Calculated properties

GGA-PBEsol predicts that Cd2O4Zr (Imma) has a static εr of 18.9.
r²SCAN gives ZnCd2Al2S6 (P1) (on the lattice of ZnCd2Al2Se6) a static εr of 9.6.
r²SCAN gives ordered Cs1.5Rb0.5N3I (P4) a static εr of 6.2.
GGA-PBEsol predicts that ordered In0.25Al0.75Sb (Pmm2) (+0.8% [100] uniaxial strain) (remark: doubtful) has a static εr of 14.7.
GGA-PBEsol predicts that Li2HfWO6 (R-3) has a static εr of 64.5.
GGA-PBEsol gives Cs2SiP2 (Ibam) a static εr of 10.5.
GGA-PBEsol predicts that AuBrO2Sr2 (R-3m) has a static εr of 8.5.
GGA-PBEsol gives HfO8SnZr2 (P-42m) a static εr of 34.7.